Computed values

Task: estimate the vdW-DF2 result for Ga<sub>3</sub>BNSb<sub>3</sub> [Amm2].
Answer: volume per atom 24.0 A^3/atom

Task: estimate the vdW-DF3-opt2 result for BaCu3In [I4mm] (on the lattice of BaAg3In).
Answer: N(E) within ~0.2 eV of E<sub>F</sub> 0.478 states/eV per atom

Q: What does DFT (PBEsol) give for Y<sub>2</sub>Au<sub>3</sub>Si [R-3m]?
A: The bulk modulus B<sub>0</sub> is 120 GPa.

Q: What does PBEsol+DMFT give for Ti2WMoS2Se6 [Pmm2]?
A: The calculated E<sub>gap</sub> is 0.00 eV.